When orthorhombic Hf2ZrN (hafnium zirconium nitride) in Cmmm is calculated with r²SCAN, the volume is 18 Å³/atom.
We ran r²SCAN on Ni2BeSi2 in P-3m1 and found that its volume is 11 Å³/atom.
When trigonal Pt2ZrSe6 (platinum zirconium selenide) in P-3m1 is calculated with r2SCAN+rVV10, the volume is 23 Å³/atom.
We ran r²SCAN on YAlGe in P-6m2 and found that its energy of formation is -0.7 eV/atom.
We ran r2SCAN+D4 on trigonal AlSiCN in P3m1 and found that its volume is 10 Å³/atom.
We ran r²SCAN on trigonal CaSnTeO6 in P312 and found that its net moment is 0.0 μB/atom.
When NaCl-type tin antimonide (wavelength: 633, thickness: 10) is calculated with PBE, the yellowness b* is 0.00, the chroma C* is 0.00, the share of sunlight that a flat surface absorbs is 12 %, the share of daylight that a film 10 nm thick passes is 18 % and the width of the hyperbolic range of photon energy is 0.00 eV.
When wolframite-type MgWO4 in P2/c is calculated with r²SCAN, the density is 6.89 g/cm³, the energy above competing phases is -99 meV/atom and the cohesive energy is 6.16 eV/atom. In experiments on it, the density is 6.89 g/cm³.